Calculated properties

| Formula | System | Functional | Remark | log10 γ (reaction probability per gas-phase collision with the surface, no blocking by the layer, 300 °C) |
|---|---|---|---|---|
| HCOOH* → CHOH* + O* on Mo(110) already carrying 4.5 × 10¹⁴ N(CH₃)₂/cm² | 1.12 nm² cell | harmonic transition-state theory on optB88-vdW//rev-vdW-DF2 | the same calculation in rev-vdW-DF2 missed its lab check on clean surfaces' barriers; the layer rearranges into a higher form than its reference, and a lower one may exist; any barrier to entering the layer is left out | 0.0 |
| O-precovered Rh(211) (7.5 × 10¹⁴ O cm⁻²): O₂* → 2 O* | 1.07 nm² cell | harmonic transition-state theory on r²SCAN+rVV10//rev-vdW-DF2 | the same calculation in rev-vdW-DF2 missed its lab check on clean surfaces' barriers; the layer rearranges into a higher form than its reference, and a lower one may exist; any barrier to entering the layer is left out; no saddle, as the path falls straight to the products; the slab's lower magnetic state isn't used | 0.0 |
| CH₃OH(ads) → CH₃O(ads) + H(ads) on acetylacetonate-covered Ru(101̄5) (1.8 ligands/nm²) | 1.69 nm² cell, acac: acetylacetonate | harmonic transition-state theory on RPBE//rev-vdW-DF2 | the barrier may be too high, as the path starts above the reactants' lowest state; any barrier to entering the layer is left out | -5.6 |